Simulation summary

* P42/nmc tetragonal HfO₂, Sc on 6.25% of cation sites, compensating O vacancies on 1.56% of O sites, unstressed, disorder represented by a single Hf₃₀Sc₂O₆₃ quasirandom cell: HSE06 on r2SCAN+rVV10 geometries (remark: not checked against measurements) E_HOMO − E_HOMO(polar Pca2_1 phase), anion-aligned -0.11 eV, E_CBM − E_CBM(polar Pca21 phase), aligned at the anions 0.64 eV
* cubic copper [Fm3̄m, #225], suspended (111)-oriented film, 3.92 nm in thickness,, 19-atomic-layer film with current flowing along [12̄1] at 300 K: r2SCAN (remark: not checked against measurements) Sharvin conductance per unit width with E_F shifted by -0.2 eV 54.0 G₀/nm, Sharvin conductance per unit width with E_F shifted by -0.1 eV 54.4 G₀/nm, Sharvin conductance per unit width with E_F shifted by +0.1 eV 55.0 G₀/nm, Sharvin conductance per unit width with E_F shifted by +0.2 eV 55.0 G₀/nm
* diamond cubic silicon [Fd3̄m, #227], interstitial hydrogen atom, charge state +1: r2SCAN + T-matrix (remark: not checked against measurements; rough, as an atom is too loosely held to be harmonic) resonant frequency of phonon–defect scattering 3.0 THz
* orthorhombic HfNiP [Pnma, #62], r²SCAN geometry, b < a < c setting: r2SCAN + SOC + Boltzmann transport with a constant relaxation time (remark: the same calculation in r2SCAN missed its lab check on Hall coefficients for a constant mean free path; a component's sign depends on the scattering that is assumed) ordinary low-field Hall coefficient R_H for B ∥ a at 295 K (negative for electrons) 2.62 ×10⁻¹⁰ m³/C, ordinary R_H at 295 K (H ∥ b, low-field limit, negative if electron-like) -0.452 ×10⁻¹⁰ m³/C, 295 K low-field ordinary Hall coefficient (B along c, electrons negative, holes positive) 5.32 ×10⁻¹⁰ m³/C, ordinary ⟨R_H⟩ (295 K, B → 0, orientation average) 2.50 ×10⁻¹⁰ m³/C
* gaseous SiF4(NHMe2), name: (dimethylamine)tetrafluorosilicon: ωB97M-V without VV10//ωB97X-D3(BJ) (remark: not checked against measurements) mean electronic polarisability at zero frequency 8.65 Å³
* amorphous-phase Ga₂O₃, O atom (bonded to 3 Ga; 3.11 Å from the defect) at interstitial H (charge +1; as a hydroxyl; nearest metals Ga at 2.4 Å, Ga at 2.5 Å, Ga at 2.6 Å, Ga at 2.6 Å and Ga at 2.7 Å): r2SCAN (remark: not checked against measurements; a learned potential made the glass; without the cell's charged background, about 0.2 eV higher per unit of positive charge; with the core hole its sign may differ) initial-state O 1s binding energy relative to the average for oxygen in the defect-free film 0.11 eV, initial-state contribution to the O 1s binding energy shift, referenced to the same atom with no defect present 0.13 eV
* amorphous InGaO_x (In/Ga = 3/1), O atom (bonded to 2 In and 1 Ga; 1.50 Å from the defect) at interstitial H (charge +1; as a hydroxyl; nearest metals Ga at 2.4 Å, In at 2.5 Å, Ga at 2.5 Å, In at 2.5 Å and In at 2.6 Å): HSE06 on r2SCAN geometries (remark: such values missed their lab check; a learned potential made the glass; the structure isn't a minimum in HSE06) NQCC C_Q for ¹⁷O 3.39 MHz
* superlattice of alternating rutile TiO₂ and GeO₂ layers in the (001) orientation, 3 and 3 cation planes in turn, stress-free, space group Amm2: r2SCAN+rVV10 (remark: not checked against measurements) effective number of nearest neighbors around Ge 6, largest Ge displacement magnitude u_max from ideal positions 0.04 Å, largest O displacement magnitude u_max from ideal positions 0.08 Å
* clean p(2×2)-reconstructed Si₀.₅Ge₀.₅(100) surface with asymmetric dimers, GeCl4 adsorbed, 1.22 nm² surface unit cell, gas-phase pressure of 10 Pa: transition-state theory on optB88-vdW//r2SCAN+rVV10 (remark: not checked against measurements; one random arrangement of the alloy) log10 θ_eq of the intact molecule at 250 °C, neglecting reactions -6.9
* surface reaction MoO₂Cl₂_ad → MoOCl₂_ad + O_ad on Si-terminated MoSi₂(112) (tetragonal phase) in the presence of 4.8 coadsorbed Cl per nm², cell cross-section 1.24 nm^2: rev-vdW-DF2 (remark: the saddle has no imaginary mode on a rigid slab; the surface itself rearranges; the layer rearranges into a higher form than its reference, and a lower one may exist) r(Mo···O) of the scissile bond in the transition structure 2.18 Å, Bader charge on the adsorbate in the transition state (net) -2.81 e
* reaction Ta(N(CH3)2)5* → Ta(N(CH3)2)4* + N(CH3)2* on N-terminated ε-TaN(10-11): RPBE//rev-vdW-DF2 (remark: no saddle, as the path falls straight to the products; the reactant is unbound in this method, so this means little) energy barrier of the proposed pathway from the adsorbed reactant 0.09 eV
* amorphous In-Ga-Zn oxide (In:Ga:Zn = 3:1:1), O atom (bonded to 2 In and 2 Ga at 1.99 to 2.38 Å), defect-free, quenched sample 2: LAK on r2SCAN geometries (remark: such values missed their lab check; a learned potential made the glass) NQCC C_Q for ¹⁷O 2.76 MHz